## V_Ga(H)_2 defect near the interface of an Al2O3 overlayer on GaN(0001), 0.8 Å from the Al2O3/Ga-face GaN(0001) interface (interface 1), on the GaN side
HSE06 results
remark: one site in one model; the defect moves or rebonds away from this site; includes a wider rearrangement of the stack; not checked against measurements
binding energy (positive if bound) relative to 2 separate atoms of interstitial H 5.1 Å into the GaN (Fermi level at the VBM of GaN): 2.04 eV
binding energy (positive if bound) relative to 2 separate atoms of interstitial H 5.1 Å into the GaN (Fermi level at mid-gap of GaN): 6.67 eV